Calculated properties

Hf2PdSb3 (P-4m2) was studied in PBEsol+DMFT, where its calculated band gap Eg equals 0.00 eV.